Computed values

With PBEsol, we obtain for HfTi2Ru4Al (Pmmm) a bulk modulus of 224 GPa.
Calculations on Rb2TeSe2 (Cmc21) with MACE-MPA-0+D3(BJ) (machine-learned potential) yield a bulk modulus of 18 GPa.
With PET-MAD-S 1.6 (machine-learned potential), we obtain for Pt3Pd2Zn4 (P-3m1) a bulk modulus of 158 GPa.
With PET-MAD-S 1.6 (machine-learned potential), we obtain for InAl2NAs2 (Cm) a bulk modulus of 86 GPa.